Calculated properties

LDA gives MgCdSSe (P3m1) (at 8 GPa) an average volume per atom of 22.0 Å^3/atom.